Computed values

| compound | symmetry | functional | near-Fermi-level density of states (DOS, window half-width ≈ 0.2 eV) [states/eV per atom] | avg. Fermi velocity vF [10⁵ m/s] |
|---|---|---|---|---|
| NiAs-type MoN | P6_3/mmc | DFT (LDA) | 0.447 | 7.198 |